First-principles data

At the r²SCAN+rVV10 with HSE06 band edges level, a bilayer with WS2 on top of MoSSe shows an E_c(WS2) - E_c(MoSSe) of -0.138 eV. According to r²SCAN+rVV10 with HSE06 band edges, the cubic Cu3NbS4(110)/cubic CdTe(110) heterojunction has an E_v(Cu3NbS4) - E_v(CdTe) of -0.358 eV and an E_c(Cu3NbS4) - E_c(CdTe) of 0.929 eV. According to r²SCAN+rVV10 with HSE06 band edges, the hexagonal Al5C3N(0001)/fluorite ThO2(111) heterojunction has an E_v(Al5C3N) - E_v(ThO2) of 2.61 eV and an E_c(Al5C3N) - E_c(ThO2) of -1.13 eV. At the r²SCAN+rVV10 level, cubic Si(100) with a monoclinic Gd3BiO3(100) overlayer shows a shortest interatomic distance across the interface of 1.77 Å and an interface dipole potential of -2.15 eV. At the r²SCAN+rVV10 level, SiC(110) (F-43m) with a η′-Cu6Sn5(001) overlayer shows a shortest interatomic distance across the interface of 1.99 Å and an interface dipole potential of -0.753 eV. According to r²SCAN+rVV10 with HSE06 band edges, tetragonal SnO2(100) contacted by δ-NbN(100) (remark: this method failed a lab check: a barrier's change between two metals on one substrate) has an electron Schottky barrier of -0.398 eV and a hole Schottky barrier of 3.25 eV. According to r²SCAN+rVV10, I41/amd Sn(100) on Fddd TiGe2(111) has a W_sep of 1.04 J/m2, a shortest interatomic distance across the interface of 2.78 Å and a contact potential difference (CPD) of -0.487 eV. At the r²SCAN with HSE06 band edges level, Ta3W/a-ZrO2 (remark: a learned potential made the glass; doubtful) shows a hole Schottky barrier of 4.00 eV. According to r²SCAN+rVV10, tetragonal Si3Ge(112) [diamond structure (110)] with an AlB2-type YSi2(10-11) overlayer has a shortest interatomic distance across the interface of 2.32 Å and an interface dipole potential of -0.809 eV. At the r²SCAN+rVV10 level, orthorhombic YCuS2(100) with a δ-NbN(100) overlayer (remark: this method failed a lab check: work of separation) shows a W_sep of 0.889 J/m2. At the r²SCAN+rVV10 with HSE06 band edges level, the orthorhombic YBO3(100)/cubic PbS(100) heterojunction shows an E_v(YBO3) - E_v(PbS) of -2.90 eV and an E_c(YBO3) - E_c(PbS) of 3.77 eV. At the r²SCAN+rVV10 level, rhombohedral BiAlO3(11-20) with a cubic MgPd(110) overlayer shows a shortest interatomic distance across the interface of 1.97 Å. At the r²SCAN+rVV10 level, rock-salt ThSe(100) with a tetragonal YSi2(001) overlayer shows a W_sep of 1.38 J/m2, a shortest interatomic distance across the interface of 2.81 Å and a contact potential difference (CPD) of 1.83 eV. According to r²SCAN+rVV10, the PbF4 bilayer has a work of separation W_sep of 0.425 J/m2, a shear stiffness of 35.3 GPa/nm and a vertical gap between the layers' outermost atomic centres of -0.095 Å. According to r²SCAN+rVV10 with HSE06 band edges, Pm-3m Sr3BiN(110) on R-3c Al2O3(01-12) has an E_v(Sr3BiN) - E_v(Al2O3) of 4.27 eV and an E_c(Sr3BiN) - E_c(Al2O3) of -3.20 eV. According to r²SCAN+rVV10 with HSE06 band edges, Pnma CuSbS2(001) on F-43m GaP(100) has an E_v(CuSbS2) - E_v(GaP) of -0.529 eV and an E_c(CuSbS2) - E_c(GaP) of -1.10 eV. According to a dielectric-dependent hybrid+SOC, the interface of β-Ga2O3 with β-Al0.25In0.25Ga1.5O3 on β-Al0.5Ga1.5O3(−201) (remark: this method failed a lab check: barrier for holes) has an E_v(β-Ga2O3) - E_v(β-Al0.25In0.25Ga1.5O3) of -0.118 eV. According to r²SCAN+rVV10 with HSE06 band edges, orthorhombic GeAsSe(001) contacted by hexagonal Zr(10-10) (remark: this method failed a lab check: a barrier's change between two metals on one substrate) has an electron Schottky barrier of 1.12 eV and a hole Schottky barrier of 1.16 eV. At the r²SCAN+rVV10 with HSE06 band edges level, tetragonal Sr4As2O(101) contacted by cubic NiAl(110), lattice match 3 (remark: this method failed a lab check: a barrier's change between two metals on one substrate) shows an electron Schottky barrier of 0.455 eV and a hole Schottky barrier of 1.29 eV. According to r²SCAN+rVV10 with HSE06 band edges, I-42d MgGeAs2(100) on F-43m GaAs(100), fit 2 has an E_v(MgGeAs2) - E_v(GaAs) of -0.339 eV and an E_c(MgGeAs2) - E_c(GaAs) of -0.131 eV. At the r²SCAN+rVV10 level, Fm-3m ZrO2(111) on F-43m BP(111)B, fit 2 shows a W_sep of 1.67 J/m2, a shortest interatomic distance across the interface of 1.60 Å and an interface dipole potential of -1.98 eV. According to r²SCAN+rVV10, scheelite CaWO4(001) with a tetragonal CsAuCl3(001) overlayer has a W_sep of 0.227 J/m2, a shortest interatomic distance across the interface of 3.02 Å and an interface dipole potential of -0.953 eV. According to r²SCAN+rVV10, 1T-NbTe2 has a work of adhesion to the MgO(001) surface from r2SCAN with the rVV10 van der Waals correction of 0.42 J/m2 and a specific interfacial energy σ with the (001) face of MgO calculated using r2SCAN+rVV10 of 1.04 J/m2. At the r²SCAN+rVV10 level, P2/c Lu2WO6(001) on Pnma YAlO3(001), fit 2 shows a W_sep of 2.41 J/m2, a shortest interatomic distance across the interface of 1.84 Å and an interface dipole potential of -0.111 eV.